Calculated properties

| Formula | Symmetry | Case | Method | Remark | Result |
|---|---|---|---|---|---|
| Zr | P63/mmc | Ru on Zr's site at the prismatic ⟨a⟩ edge dislocation, Burgers vector 1/3⟨11-20⟩, line along [0001], glide plane (1-100), one defect per 10.2 Å of line | RPBE on PBEsol geometries | the same calculation in r2SCAN missed its lab check in other metals | defect–dislocation binding energy, positive for attraction 1.34 eV |
| aqueous cleavage of the Si-H bond of Si-H at a corner of a ten-atom cage cut from silicon and capped with H, as on a (111) face (a cluster model of silicon) by water (helped by H3PO4) | - | 3 further explicit waters, etchant at 1 mol/L, an alternative to the lowest path found, direct path with no adduct | ωB97M-V/SMD//B3LYP-D4 | this method missed its lab check | ΔG‡(25 °C, largest rise from reactants or any earlier minimum) 166.7 kJ/mol |
| substitutional Si (for Co) at the B20-CoSi/WC-TaN (001)/(0001) coincidence interface, TaN Ta-terminated | - | one antisite atom per 1.54 nm², matched at 8:21 surface cells, rotated by 0°, TaN strained by -0.5% and -1.5% | RPBE | not checked against measurements; an idealized interface, with no sites tried inside the TaN; the interface was relaxed in a higher electronic state | E_seg,min (from a substitutional site in bulk CoSi, negative if bound) -1.54 eV |
| wurtzite GaN | P63mc | Al on Ga's site next to Be on Ga's site, charge 0, spin 1/2, about Cs symmetry, nucleus: Ga with 4 N at 1.94 to 1.95 Å, 4.36 Å from the atom with the most spin, mean of 2 alike | DD-PBE0 on HSE06 geometries | the isotropic part lacks core polarization | gallium-69 contact hyperfine constant -5.98 MHz; dipolar hyperfine coupling T(⁶⁹Ga) (A∥ = A_iso + 2T) 0.83 MHz |
| otherwise H-saturated Si(110) surface | - | band of the rock of BH2 bonded to two Ge (mixed with the twist of BH2 bonded to two Ge; one mode per cell) at the reacting site after the step B2H6(g) → BH3* + BH3(g) (at two bonded surface atoms (bare Ge and bare Ge)), 1.3 nm² cell | r2SCAN+rVV10 | the product may have lower forms | share of the assigned vibration in the band 58 % |
| SiO₂ layer on the 4H-SiC(112̄0) surface | - | added Si atom (bonded to 4 Si at 2.15 to 2.16 Å; 6.8 Å into the 4H-SiC from the interface) at Si on C's site (charge 0; 6.8 Å into the 4H-SiC from the interface) in a stack | HSE06 ΔSCF | atoms' shifts narrowly missed their lab check; one small model of the interface; the frozen core made Si's shifts 12% too large in test molecules | Si 2p BE shift (reference: mean peak position inside defect-free 4H-SiC) -3.09 eV |
| GaN (wurtzite), Mg content 12.5% and Sn content 12.5% of cation sites | - | stress-free, one quasi-random Ga36Mg6Sn6N48 cell, uniform polarization reversal through the layered hexagonal structure | GGA-PBEsol | not checked against measurements | energy barrier to polarisation reversal, ΔE_b 350.9 meV per formula unit; end-point energy difference of the switching path (final minus initial) at fixed dopant arrangement -1.8 meV per formula unit; spontaneous polarization P_s (half the switched charge along c) 127.2 μC/cm² |
| diffusion of the pair of substitutional Ru and a vacancy on Ni sites along the Σ5 (310)[001] symmetric tilt grain boundary in CsCl-type NiAl | - | - | RPBE | not checked against measurements; a lower path may exist | migration barrier along [001] 2.36 eV; migration barrier along [13̄0] 3.92 eV; migration barrier along the easiest direction, referenced to bulk -0.78 eV; migration barrier in the easiest direction minus the bulk's, plus the segregation energy -1.08 eV |
| surface reaction SiH₃N(CH₃)₂* → SiH₂N(CH₃)₂* + H* over CoSi(100) (Co/Si termination) at an iPr-dad coverage of 0.6 per nm² | - | 1.56 nm² cell, iPr-dad: 1,4-diisopropyl-1,4-diazabutadiene | rev-vdW-DF2 | - | stretched Si-H bond length in the TS geometry (bond breaking) 2.26 Å; imaginary frequency of the transition state (magnitude, rigid slab) 397 cm⁻¹; transition-state net Bader charge of the adsorbate -0.24 e; zero-point energy contribution to the forward activation barrier -0.05 eV |
| formation of OH* and H* from H₂O* on the Ir(211) slab with Cp preadsorbed at a surface density of 1.6 nm⁻² | - | 1.82 nm² cell | RPBE//rev-vdW-DF2 | the clean surface's cell may differ in width | ΔΔE_TS (covered − clean, each vs. gas phase) 0.04 eV |
| In_n cluster (n = 3) on silylated α-cristobalite SiO₂(101) (OSiMe3 coverage 2.4 nm⁻², OH coverage 2.4 nm⁻²) | - | lowest form found, unreacted with the surface | GGA-PBEsol | the same calculation in r2SCAN+rVV10 missed its lab check; may include a change of the surface itself; an atom lies within the surface | E_b = (E_slab + n E_atom − E_cluster/slab)/n 1.18 eV |
| gaseous InCl2(OtBu) | - | name: (tert-butoxo)dichloroindium | G0W0@ωB97X-D3(BJ)//ωB97X-D3(BJ) | not checked against measurements | ionisation energy of occupied level 8, counted from the highest, degenerate levels grouped 13.5 eV; ionisation energy of occupied level 9, counted from the highest, degenerate levels grouped 14.3 eV; ionisation energy of occupied level 10, counted from the highest, degenerate levels grouped 14.8 eV; ionisation energy of occupied level 11, counted from the highest, degenerate levels grouped 15.8 eV; ionisation energy of occupied level 12, counted from the highest, degenerate levels grouped 16.2 eV; ionisation energy of occupied level 13, counted from the highest, degenerate levels grouped 18.6 eV |